decomposition of SiH₃Cl* to SiH₃* + Cl* on Ni/Si-terminated NiSi(111) preloaded with 1.9 (Cp)/nm², 1.54 nm² cell / r2SCAN+rVV10//rev-vdW-DF2 (remark: the same calculation in rev-vdW-DF2 missed its lab check on clean surfaces' barriers; the clean surface was searched harder than the layer; it binds differently on the clean surface; the clean surface's cell may differ in width) / E_TS(covered) − E_TS(clean), both relative to the gas phase -0.54 eV
the reaction MoOCl4* → MoOCl3* + Cl* on Mo(321) precovered with 7.2 CH3 per nm², 1.11 nm² cell / rev-vdW-DF2 (remark: this method missed its lab check on clean surfaces' barriers; the saddle has no imaginary mode on a rigid slab; the layer rearranges into a higher form than its reference, and a lower one may exist; the search may have missed a lower arrangement of the layer) / E_TS(covered) − E_TS(clean), both relative to the gas phase 3.79 eV
Br loss from MoO₂Br₂* to give MoO₂Br* and Br* on the Si-terminated (110) facet of Mo₃Si already carrying 11.8 O adatoms per nm², 1.35 nm² cell / r2SCAN+rVV10//rev-vdW-DF2 (remark: the same calculation in rev-vdW-DF2 missed its lab check on clean surfaces' barriers; the layer has a lower arrangement that the search missed; the saddle has no imaginary mode on a rigid slab; the surface itself rearranges; the layer rearranges into a higher form than its reference, and a lower one may exist) / E_TS(covered) − E_TS(clean), both relative to the gas phase 0.62 eV
Rh(C₂H₄)₂(ads) → Rh(C₂H₄)(ads) + C₂H₄(ads) on RhAl(110) (Al/Rh termination, Al precoverage 11.9 nm⁻²), 1.01 nm² cell / optB88-vdW//rev-vdW-DF2 (remark: the same calculation in rev-vdW-DF2 missed its lab check on clean surfaces' barriers; it binds differently on the clean surface) / E_TS(covered) − E_TS(clean), both relative to the gas phase -1.52 eV
the reaction Ti(CH3NCH2)(N(CH3)2)* → Ti(N(CH3)2)* + CH3NCH2* on Al-terminated Al3Ti(110) precovered with 8.6 C per nm², 1.4 nm² cell / rev-vdW-DF2 (remark: this method missed its lab check on clean surfaces' barriers; the layer has a lower arrangement that the search missed; the barrier may be too high, as the path starts above the reactants' lowest state; the surface itself rearranges; may include a further rebuilding of the surface) / E_TS(covered) − E_TS(clean), both relative to the gas phase -1.29 eV
reaction Rh(hfac)(CO)2* + O* → Rh(CF3C(O)CC(CF3)O)(CO)2* + OH* on Rh(211) precovered with 5.6 O per nm², 1.78 nm² cell, hfac: hexafluoroacetylacetonate / optB88-vdW//rev-vdW-DF2 (remark: the same calculation in rev-vdW-DF2 missed its lab check on clean surfaces' barriers; it binds differently on the clean surface; the clean surface's cell may differ in width) / E_TS(covered) − E_TS(clean), both relative to the gas phase 2.47 eV
Cl loss from TaCl₅* to give TaCl₄* and Cl* on the Si-terminated (101̄2) facet of TaSi₂ already carrying 13.8 H adatoms per nm², 1.53 nm² cell / optB88-vdW//rev-vdW-DF2 (remark: the same calculation in rev-vdW-DF2 missed its lab check on clean surfaces' barriers; the surface itself rearranges; it binds differently on the clean surface) / E_TS(covered) − E_TS(clean), both relative to the gas phase 1.22 eV
the reaction ScCp3* + H* → ScCp2* + CpH* on Al/Sc-terminated Al3Sc(111) precovered with 6.9 H per nm², 2.03 nm² cell / rev-vdW-DF2 (remark: this method missed its lab check on clean surfaces' barriers; the surface itself rearranges; the search may have missed a lower arrangement of the layer; a lower path, on which other bonds change too, may exist; only an estimate, as no saddle converged; the clean surface's cell may differ in width; the clean surface's value is doubtful) / E_TS(covered) − E_TS(clean), both relative to the gas phase 0.96 eV